First-principles data

an isolated neutral He–S atom pair (lowest state found, E(AB) − E(A) − E(B)) was studied in scalar-relativistic MP2 (remark: not checked against measurements), where its two-body interaction energy at 2 Å separation equals 0.585 eV, its two-body interaction energy at 2.2 Å separation equals 0.288 eV, its two-body interaction energy at 2.4 Å separation equals 0.136 eV, its two-body interaction energy at 2.6 Å separation equals 0.060 eV and its two-body interaction energy at 2.8 Å separation equals 0.023 eV.
an isolated neutral Ge–As atom pair (lowest electronic state found, positive when As carries the partial positive charge) was studied in scalar-relativistic r²SCAN, where its permanent dipole moment (PDM) at R = 1.2 Å equals 0.01 D, its permanent dipole moment (PDM) at R = 1.3 Å equals -0.14 D, its permanent dipole moment (PDM) at R = 1.4 Å equals -0.29 D, its permanent dipole moment (PDM) at R = 1.5 Å equals -0.43 D, its permanent dipole moment (PDM) at R = 1.6 Å equals -0.55 D and its permanent dipole moment (PDM) at R = 1.8 Å equals -0.78 D.
a vacant O site with 2 additional H near the a-SiO₂/a-InGaZnO₄ interface (model #2) (z = 6.6 Å into amorphous InGaZnO₄, with z = 0 at interface 1) was studied in r2SCAN meta-GGA (remark: one site in one model; shallow levels aren't counted; the passivant doesn't stay bonded at the defect; includes a wider rearrangement of the stack), where its stable charge state q for any EF in the a-InGaZnO₄ gap equals 4 e.
Within r2SCAN meta-GGA, the Zr adatom on Al-terminated D023 Al3Zr(001) (ideal cut, lowest-energy termination) (remark: not checked against measurements; its lowest form is Zr on Al's site plus Al adatom; uses lower magnetic states in which it wasn't relaxed; this ideal face wouldn't be stable in equilibrium) is found to have a harmonic TST rate prefactor ν0 of 9.2 THz and a modulus of the imaginary vibrational frequency at the saddle point of 1.3 THz.
Ba-alloyed rock-salt MgO containing 1 Ba in place of Mg per 16 formula units (no external stress) was studied in GGA-PBEsol (remark: not checked against measurements), where its energy relative to 0.937 rock-salt MgO + 0.063 rock-salt BaO equals 265.6 meV per formula unit.
Within r²SCAN with HSE06 band edges, interstitial O in diamond cubic Si (space group Fd-3m) (remark: a further charge may be stable; a lower state may be missing) is found to have a stable dopant charge state q (the only one) of 0.00 e.
Within HSE06 hybrid DFT, H migration by the interstitial mechanism in zinc-blende GaAs (space group F-43m) (path: the lowest for long-range travel, charge -1) (remark: the same calculation in r2SCAN missed its lab check) is found to have a lowest principal component of the activation elastic dipole tensor, transition state minus the orientation average of the ground state (positive if the crystal expands) of -6.2 eV, a ΔP2 (ΔP1 ≤ ΔP2 ≤ ΔP3), principal values of the saddle-point elastic dipole minus the orientation-averaged ground-state dipole, positive = expansive of -4.7 eV and a largest eigenvalue of ΔPij = Pij(saddle) − ⟨Pij(ground state)⟩ averaged over orientations (positive for lattice expansion) of 10.7 eV.
Within RPBE//rev-vdW-DF2, the elementary step CH₃C(CH₂)NH₂* + * → CH₃C(CH)NH₂* + H* on CoSi₂(111) with Si termination is found to have a transition-state energy relative to the adsorbed reactant of 0.69 eV and an ETS relative to the gas-phase reactant of 0.32 eV.
Within PBE0-D3(BJ)//ωB97X-D3(BJ), the gas-phase ion-pair formation e⁻ + GeCl4(NHMe2) → GeCl3(NHMe2)⁺ + Cl⁻ + e⁻ (remark: not checked against measurements) is found to have a thermochemical reaction threshold ΔE(0 K) of 5.84 eV.
HF-induced Ge–N bond rupture in the oxidized germanium nitride surface model Ge(OH)₃-NHGe(OH)₃ under aqueous conditions (associative pathway, 3 additional explicit waters, etchant concentration 1 mol/L) was studied in LC-ωPBE-D3(BJ)/SMD//B3LYP-D4 (remark: this method missed its lab check), where its Gibbs free energy of activation ΔG‡ at 25 °C for the greatest climb from the reactants or any previously reached minimum equals 29.6 kJ mol⁻¹ and its log10(k_Eyring/s⁻¹) per bond at 25 °C with 1 mol/L etchant equals 7.6.
Within r2SCAN meta-GGA, the 12 non-hydroxyl O atoms (those within 4 Å of the defect) at interstitial H (charge -1; as a hydroxyl; nearest metals Ga at 2.4 Å, Ga at 2.6 Å, Zn at 2.9 Å, In at 2.9 Å and Zn at 3.0 Å) in am-InGaZnO₄ (remark: not checked against measurements; a learned potential made the glass; it may ionize in a larger cell; metals trap two of the electrons, and in HSE06 such forms are almost never as stable as charge +1; includes a lasting rearrangement of the glass; without the cell's charged background, about 0.2 eV higher per unit of positive charge) is found to have a mean initial-state ΔEB(O 1s) relative to the same atoms with no defect of -0.09 eV.
An In atom (bonded to 5 O; 2.71 Å from the defect) at interstitial H (charge -1; as a hydroxyl; nearest metals In at 2.6 Å, In at 2.7 Å, In at 2.7 Å, In at 2.8 Å and In at 2.9 Å) in amorphous In-Ga-Zn oxide (In:Ga:Zn = 10:1:1) was studied in r2SCAN meta-GGA (remark: such values missed their lab check, which had only other elements; a learned potential made the glass; it may ionize in a larger cell; metals trap two of the electrons, and in HSE06 such forms are almost never as stable as charge +1), where its ¹¹⁵In NQCC (C_Q) equals -326 MHz and its asymmetry parameter of the nuclear quadrupole interaction equals 0.80.
Ge on Si's site next to Si on N's site in β-Si3N4 (space group P63/m) (charge +3, Cs symmetry, local vibrational mode: the 2nd highest of 4, mostly of atoms other than the defect's Si, in a phonon gap) was studied in r2SCAN meta-GGA, where its kinetic energy distribution (KED) fraction for the more strongly contributing of 2 N atoms located 1.74 Å from the defect Si equals 0.22, its proportion of the vibrational mode's kinetic energy carried by an N neighbour 1.74 Å away from the Si of the defect (lesser share of 2 such neighbours) equals 0.17, its kinetic energy distribution (KED) fraction for one nitrogen atom in the vicinity of the defect equals 0.13, its normalized kinetic energy distribution (KED) weight in the mode for a neighboring N atom 1.85 Å away from the defect's Si equals 0.05 and its proportion of the vibrational mode's kinetic energy localised on the silicon of the defect equals 0.04.
Within r2SCAN meta-GGA, an O atom (neighbours Zn at 1.95 Å (which has 4 O), Zn at 1.96 Å (5 O), In at 2.13 Å (5 O); 2.34 Å from the defect) at interstitial H (charge -1; as H on metal; nearest metals Zn at 1.7 Å, Zn at 1.8 Å, Zn at 2.2 Å, Zn at 2.7 Å and Zn at 2.9 Å) in amorphous In-Ga-Zn oxide (In:Ga:Zn = 1:1:4) (remark: such values missed their lab check; a learned potential made the glass; usually not the lowest form at this charge) is found to have a ¹⁷O quadrupole coupling constant (C_Q) of 2.49 MHz and an asymmetry parameter of the nuclear quadrupole interaction of 0.44.
a freestanding anatase (I41/amd) TiO₂ (100) slab with 8 cation layers (2×1 periodicity, 4 × (oxygen exchanged for NH) on each of the two faces per 72 Å² cell) was studied in one-shot HSE06 on r²SCAN+rVV10 orbitals and geometries (remark: not checked against measurements; sensitive to the arrangement of H; one-shot gaps come out too wide in this compound; the k-mesh can miss a band edge), where its electron affinity E_vac − EC (bulk EC, avg. of both faces) equals 3.29 eV.
Within LAK + Landauer transport, interstitial B at the Σ9 (221)[1-10] symmetric tilt grain boundary in CsCl-type NiAl (4.06 solute atoms per nm²) (remark: the same calculation in r2SCAN missed its lab check on pure metals' clean boundaries; a lower structure may exist; the solute changed the boundary's structure; may not be converged) is found to have a ΔγGB (specific resistance change from the clean GB) of 0.35 fΩ m², a RA of 1.53 fΩ m², a mean probability of electron backscattering at the interface of 61.8 % and a Landauer conductance per unit area of 0.4039 ×10¹⁵ S/m².
Within HISS, O vacancy with added N near the amorphous Al₂O₃/amorphous SiO₂ interface (z = 0.6 Å into amorphous Al₂O₃, with z = 0 at interface 1) (remark: one site in one model; not checked against measurements) is found to have an E_bind of N (isolated-atom reference, positive = stable against loss of the atom), same charge 0 with and without the atom of 4.78 eV.
hydrolytic cleavage of the aluminum–nitrogen bond of the AlN model compound Al(OH)₂(H₂O)-NHAl(OH)₂(H₂O) facilitated by aqueous NH₃ (hydrolysis reaction, 3 additional explicit waters, etchant concentration 1 mol/L) was studied in r²SCAN-D4/SMD//B3LYP-D4 (remark: this method missed its lab check; the change with temperature is unreliable; the metal has fewer neighbors than in many solids, so may react far more easily than its film; the metal may hold too few waters; ωB97M-V's barriers on metals are below measured ones; forms with a further bridge, which can be much lower, were left out), where its log10(k_Eyring/s⁻¹) per bond at 80 °C with 1 mol/L etchant equals 5.9.
an isolated pair of neutral Be and Na atoms (lowest electronic state found, spin-unrestricted) was studied in scalar-relativistic r²SCAN, where its twice the total spin projection (2S_z) at 0.05 Å equals 3, its twice the total spin projection (2S_z) at 0.07 Å equals 1, its twice the total spin projection (2S_z) at 0.1 Å equals 1, its twice the total spin projection (2S_z) at 0.125 Å equals 3, its twice the total spin projection (2S_z) at 0.15 Å equals 3 and its twice the total spin projection (2S_z) at 0.2 Å equals 3.
Within RPBE//rev-vdW-DF2, the surface reaction SiHCl_ads → SiCl_ads + H_ads on single-crystal Ru(0001) (remark: not checked against measurements) is found to have a ΔE_rxn (species adsorbed separately) of -0.31 eV.
An O atom (bonded to 3 Ga at 1.86 to 1.89 Å) in In-Ga-Zn oxide (amorphous, 2:3:1 metal atomic ratio) (sample 2, generated by quenching, no defect introduced) was studied in LAK on r²SCAN geometries (remark: such values missed their lab check; a learned potential made the glass), where its ¹⁷O quadrupole coupling constant (C_Q) equals 4.51 MHz.
Within ωB97M-V//ωB97X-D3(BJ), the gas-phase dissociation SiH3(OtBu)⁺ → SiH2(OtBu) + H⁺ (remark: not checked against measurements) is found to have a dissociation energy at 0 K of 7.90 eV.
Within rev-vdW-DF2, the band of the O-H stretch of weakly hydrogen-bonded OH bonded to Si (one mode per cell) at the reacting site after the step O-H* + SiMe3Cl → O-SiMe3* + HCl on amorphous SiO2 with 4.1 OH per nm² (1.5 nm² cell) (remark: not checked against measurements; one small patch, and a learned potential made the glass; the product may have lower forms) is found to have an IR intensity per cell with the field normal to the surface of 7.0 km/mol.
The reaction SiH3(nBu) → C4H11Si* + H* (by C-H scission; SiH3(nBu) = butylsilane) on bare W(110) surface (slab cell with a surface area of 1.13 nm²) was studied in optB88-vdW//r²SCAN+rVV10 (remark: not checked against measurements), where its reaction energy from the separated reactants to the adsorbed products equals -2.61 eV.
Mo(CO)6 adsorbed on a full inhibitor layer of methanethiol (bound by MeSH + OH* → CH3S* + H2O; 4.5 per nm²) on amorphous Al₂O₃ with 7.2 OH/nm² (lateral cell area 1.11 nm², under 10 Pa of gas) was studied in transition-state theory on r²SCAN+rVV10 (remark: not checked against measurements; one patch of a glass that a learned potential made; the slab has a lower form; with estimated vibrations), where its log10 θ_mol,eq (fractional, non-reactive) at 250 °C equals -6.7.
orthorhombic antipolar ZrO₂ (space group No. 61, Pbca) containing scandium on 6.25% of its cation sites and charge-balancing oxygen vacancies on 1.56% of its O sites (in-plane cell vectors of the polar phase's (001) plane scaled by -3% biaxial strain, own orientation of lowest energy, one special quasi-random Zr₃₀Sc₂O₆₃ cell) was studied in r2SCAN meta-GGA (remark: not checked against measurements), where its calculated energy band gap (counting any defect levels) equals 3.93 eV.
Within PBE0-D3(BJ)//ωB97X-D3(BJ), the gas-phase dissociative electron attachment e⁻ + SiCl2(NMe2)2 → SiCl2(NMe2)⁻ + NMe2 (remark: not checked against measurements) is found to have a thermochemical reaction threshold ΔE(0 K) of 1.82 eV.
Dicarbonyl(methylcyclopentadienyl)(nitrosyl)molybdenum adsorbed on a full inhibitor layer of acetic acid (bound by AcOH → C2H3O2* + ½ H2; 5.6 per nm²), less one molecule per cell, on clean (100) surface of TiN (slab cell with a surface area of 1.78 nm²) was studied in transition-state theory on r²SCAN+rVV10 (remark: not checked against measurements; its electronic state is in doubt; with estimated vibrations), where its molecular desorption activation energy from the local Arrhenius slope at 250 °C equals 1.32 eV, its log10 of the pre-exponential factor for molecular desorption in s⁻¹ at 250 °C equals 20.5, its log10 of the molecular desorption rate constant in s⁻¹ at 150 °C equals 4.8, its log10 of the molecular desorption rate constant in s⁻¹ at 250 °C equals 7.8 and its log10 of the molecular desorption rate constant in s⁻¹ at 350 °C equals 9.8.
The (12 5 5) surface of Mo (space group Im-3m) (unreconstructed, vicinal to (211)) was studied in RPBE on rescaled PBEsol geometries (remark: not checked against measurements), where its work function equals 3.83 eV.
Within r²SCAN-D4//ωB97X-D3(BJ), the reaction MoCl(OH)(g) + e⁻ → MoCl(g) + OH⁻(g) (remark: not checked against measurements) is found to have a thermochemical reaction threshold ΔE(0 K) of 2.39 eV.
polar orthorhombic (Pca21) Hf0.5Zr0.5O2 ((111) film at +2% biaxial strain, one quasi-random Hf16Zr16O64 cell, single domain, axis 1 the long one and 3 along the polarization as counted from fluorite) was studied in GGA-PBEsol (remark: not checked against measurements), where its e33 piezoelectric coefficient equals -1.42 C m⁻², its e31 piezoelectric coefficient equals -2.39 C m⁻², its e32 piezoelectric coefficient equals -1.80 C m⁻², its e15 piezoelectric coefficient equals -0.41 C m⁻² and its e24 piezoelectric coefficient equals 0.75 C m⁻².
Within r²SCAN ΔSCF, Zn on the B site in cubic BAs (charge -1, atom: B with 4 As at 2.05 to 2.08 Å, 3.4 Å from the defect) (remark: such values missed their lab check, which had only other elements) is found to have a change in boron 1s binding energy from its perfect-crystal value of -0.43 eV, a B 1s BE shift due to initial-state effects, relative to the perfect lattice of -0.43 eV and a final-state relaxation contribution to the B 1s BE shift from the perfect-lattice value of 0.00 eV.